Within r²SCAN ΔSCF on r²SCAN+rVV10 geometries, a surface Zn atom (bonded to 3 O, and to C of the adsorbate; 1.0 Å below the adsorbate-free surface's top heavy atom) beside intact adsorbed AlEt3 on pristine surface of amorphous InGaZnO4 (coverage 0.86 per nm²) (remark: its lab check passed, but had no case like this; one small patch, and a learned potential made the glass; its calibration, in a metal, may not carry over; at best metastable, as a reacted form is lower) is found to have a Zn 2p3/2 binding energy (referenced to the vacuum level of the adsorbate-free surface, calibrated to one measured line) of 1027.82 eV.